With r2SCAN, we obtain for an extra Pd atom in amorphous Si3N4 (charge 0, mean over cells' lowest sites) (remark: this method missed its lab check; a learned potential made the glass; the guest binds to a flaw of the glass in some cells) a shortest Pd–X distance (X = any atom) of 2.12 Å. Calculations on Pd on Ta's site at the 1/2⟨111⟩ 71° mixed dislocation in Ta (Im$\bar{3}$m, cubic) (Burgers vector b = 1/2⟨111⟩, ξ = ⟨111⟩, glide on (110), linear defect density of 1 per 8.5 Å) with PBEsol yield a nearest-neighbor distance of Pd in the bulk of 2.84 Å and a net charge on the palladium atom from Löwdin population analysis, in the bulk of 0.38 e. Calculations on Pd on Si's site at the 30° Shockley partial in Si (Fd$\bar{3}$m, cubic) (Burgers vector 1/6⟨112⟩, line along ⟨110⟩, glide plane (111), core structure: glide set, with its core atoms paired along the line, one defect per 15.4 Å of line) with r2SCAN yield a nearest-neighbour distance of Pd in the bulk, charge state 0 of 2.34 Å, a Löwdin charge of Pd in the bulk, charge state 0 of 0.38 e and a defect-induced volume change upon relaxation in the bulk, charge 0 of -2.1 Å3.